Simulation summary

DFT (r2SCAN) predicts that ordered Ba₀.₂₅Sr₀.₇₅MnO₃ (P6̄m2) has a maximum spin magnetic moment on a single atom of 2.760 Bohr magnetons.